DFT results

GGA-PBEsol run on B4 Al0.75Sc0.25N with 2.08% As occupancy of the anion site, unstressed, disorder represented by a single Al36Sc12N47As quasirandom cell (remark: the same calculation in r2SCAN+rVV10 missed its lab check) finished: electromechanical coupling kt² = 16.0 %
r²SCAN run on wurtzite Al0.83Sc0.17N containing 33.3 at.% gallium relative to total cations, unstressed, disorder represented by a single Al24Ga16Sc8N48 quasirandom cell (remark: the same calculation in r2SCAN+rVV10 missed its lab check) finished: electromechanical coupling kt² = 7.0 %
LDA run on Ca/Si co-substituted wurtzite AlN with cation-site fractions of 16.7% Ca and 16.7% Si, (0001) epitaxial film, +3% biaxial strain, alloy modeled by one Al32Ca8Si8N48 SQS (remark: the same calculation in r2SCAN+rVV10 missed its lab check) finished: electromechanical coupling kt² = 14.0 %
r²SCAN+rVV10 run on Sc-doped wurtzite GaN (33.3% of cations replaced), dopants in full columns along [0001], fully relaxed Ga32Sc16N48 supercell (remark: not checked against measurements) finished: electromechanical coupling kt² = 8.2 %